We ran rev-vdW-DF2 on an ordered monolayer of the phosphonic acid C7H9O3P (R-PO(OH)2 → RPO3H* + ½ H2, R = benzyl) on Ta(110) (clean surface) (4.35 molecules per square nanometre, with 2 in the computational cell) and found that its mean molecule–substrate bond count is 3 per molecule and its mean bonding distance between oxygen in the molecule and tantalum in the surface is 2.25 Å. We ran rev-vdW-DF2 on an ordered monolayer of the aminosilane C6H17NSi (O-H* + R-SiMe2(NMe2) → O-SiMe2R* + HNMe2, R = ethyl) on 4H-polytype SiC(0001) with every topmost Si atom bearing one OH (2.44 molecules per square nanometre, with 1 in the computational cell) (remark: on the hexagonally stacked one of this polytype's two terraces) and found that its mean molecule–substrate bond count is 1 per molecule and its Si(molecule)–O(surface) bond length is 1.68 Å.